compound, space group, system, functional, remark, total magnetic moment per atom [μB per atom]
GdSc₂InO₆, P3̄m1, -, r2SCAN, -, 0.70
MnSn₂(101) surface, I4/mcm, 8.2 Å film, PBEsol, -, 0.76
NiPSe₃, -, isolated sheet, PBE, not the ground state, 0.35
Pd, -, "(001) thin film, about 10 Å thick, with Co for the outermost Pd", PBE, -, 1.00
NiFe, -, "(101) thin film, about 10 Å thick ({111} on the underlying cubic axes), with Al for the outermost Fe", PBE, -, 1.00
VTaTe4, P2/m, "sheet, 2 layers", MS2, -, 0.28
Fe, -, "(001) thin film, about 8 Å thick, with Co for the outermost Fe", LDA, "doubtful: the cells may be in different spin or electronic states, so their differences needn't come from the stated change", 2.05
Ni(110) surface, -, 4.9 Å film, PBEsol, -, 0.67